Computed values

In experiments on Ga2O3 (C2/m), the electron affinity is 4 eV. HSE06@PBE predicts that the (0001) face of corundum-type gallium oxide (film thickness 9.0 Å) has an electron affinity (EA) of 3.44 eV.
PBE+D3(BJ) predicts that a sheet of BiSbTe3 (space group P21/m) (2 layers) has an electron affinity (EA) of 4.32 eV.
PW91 gives a (010) film of ZrSiN2F2 (about 7 Å thick (on the ordered crystal's own axes), with Cl for the outermost F) an electron affinity (EA) of 3.16 eV.
PBE predicts that the (0 1 0) face of orthorhombic InGaAlAs3 (space group Imm2) (film thickness 8.3 Å) has an electron affinity (EA) of 3.93 eV.